NaGaSnO4 (I-4)
functional: DFT-PBEsol
B0: 40 GPa

cubic Hg1 Li1 Rb1 Te1 (F-43m, no. 216)
functional: r²SCAN+D3(BJ)
average electron effective mass: 0.36 m_0

tetragonal Cd1 Ge1 Se4 Zn1 (I-4, no. 82), under uniaxial strain of +2.4% in the [100] direction
functional: DFT-r2SCAN
atomic volume: 26 Å^3/atom

hexagonal Ru1 Sn1 (P63/mmc, no. 194)
functional: PBEsol+DMFT
theoretical energy band gap: 0.0 eV

orthorhombic ordered Sc0.5In0.5N (Pmmn, no. 59), external pressure of 6 GPa
functional: DFT-PBEsol
atomic volume: 12 Å^3/atom

tetragonal Cu1 P2 Si1 (I-42d, no. 122), using the CuGeP2 cell parameters
functional: MN15-L
N(E) within ~0.2 eV of EF: 0.587 states/eV per atom

cubic Co3 Cu1 N1 (Pm-3m, no. 221)
functional: DFT-HSE06
remark: without LO-TO splitting
maximum zone-center phonon frequency (no LO-TO splitting): 683 cm^-1

V3SnN (Pm-3m)
functional: DFT-HSE06
N(E) within ~0.2 eV of EF: 0.611 states/eV per atom
Hill shear modulus: 96.39 GPa
E_VRH: 253.1 GPa
single-crystal elastic constant C11: 392.3 GPa
single-crystal elastic constant C12: 142.3 GPa
single-crystal elastic constant C44: 80.95 GPa

TiTaCSe2 (P3m1)
functional: rev-vdW-DF2
atomic volume: 17 Å^3/atom

orthorhombic Al1 Zr3 (Pmm2, no. 25), using the MgZr3 cell parameters
functional: MS1
theoretical energy band gap: 0.0 eV
experimental value: unstrained Al1 Zr3 (Pm-3m): band gap = 0 eV (a metal, no gap)

trigonal H2 La2 S1 Se1 (P-3m1, no. 164)
functional: G0W0+BSE
n at 589 nm including e–h interaction: 2.709

Ta2NbMo3 (R-3m)
functional: OFR2
atomic volume: 17 Å^3/atom